According to HSE06, Be2 P3 Sb1 Sn2 (C2, No. 5) has a calculated band gap of 0.97 eV.
According to HSE06, RbB3O5 (P212121) has a calculated band gap of 7.34 eV.
At the HSE06 level, Cd3 S2 Te1 (Cc, No. 9) shows a calculated band gap of 1.69 eV.
According to G0W0 with spin-orbit coupling, As3 Mg2 P1 Si2 (C2, No. 5) has a calculated band gap of 2.11 eV.
According to G0W0 with spin-orbit coupling, Cs2AgNbSe4 (Fddd) has a calculated band gap of 3.26 eV.
According to HSE06, In2 Mg3 O6 (Pmc2_1, No. 26) has a calculated band gap of 3.65 eV.
According to LDA, Zr6FeBi2 (P-62m) has a calculated band gap of 0.00 eV.
According to PBEsol, Co1 Fe1 Si2 (P2_1, No. 4) has a calculated band gap of 0.00 eV.
At the HSE06 level, Cd2 Hg1 S1 Se2 (Imm2, No. 44) shows a calculated band gap of 1.09 eV.
According to r²SCAN, Co1 Ni4 Y1 (Cmmm, No. 65) has a calculated band gap of 0.00 eV.
According to G0W0 with spin-orbit coupling, Ag2 Ge1 Te4 Zn1 (I-4, No. 82) has a calculated band gap of 0.71 eV.
At the DD-RSH-CAM with spin-orbit coupling level, P3 Sb1 Sn2 Zn2 (C2, No. 5) shows a calculated band gap of 0.98 eV.
According to G0W0 with spin-orbit coupling, Ag2 Ge1 Hg1 S2 Te2 (C2, No. 5) has a calculated band gap of 0.72 eV.
At the r²SCAN level, C3 N4 Zr8 (C2/m, No. 12) shows a calculated band gap of 0.00 eV.
At the r2SCAN+rVV10 level, Ge1 In2 Se1 (I-42d, No. 122) shows a calculated band gap of 0.21 eV.
At the HSE06 level, BaTi4O9 (Pmmn) shows a calculated band gap of 4.49 eV. As measured, BaTi4O9 (Pmmn) has a band gap of 3.7 eV.
According to HSE06, Bi1 Li1 Sr1 (Pnma, No. 62) has a calculated band gap of 1.07 eV.
At the HSE06 level, Ca2 I2 Se1 (R-3m, No. 166) shows a calculated band gap of 3.73 eV.
According to an optimally tuned hybrid, O5 Ti1 Tm2 (Pnma, No. 62) (remark: 4f levels left out) has a calculated band gap of 6.10 eV.
According to HSE06, Cl4 Cs2 Sr1 (I4/mmm, No. 139) has a calculated band gap of 6.15 eV.
According to r2SCAN0, Ba16O15Te (Im-3m) has a calculated band gap of 3.82 eV.
At the HSE06 level, Gd1 Mn1 O6 Te1 (C2/c, No. 15) shows a calculated band gap of 3.25 eV.
According to HSE06, Al1 La3 Te6 (Cmc2_1, No. 36) has a calculated band gap of 1.81 eV.
At the r²SCAN level, Ag1 Ca2 In1 (Pmma, No. 51) shows a calculated band gap of 0.00 eV.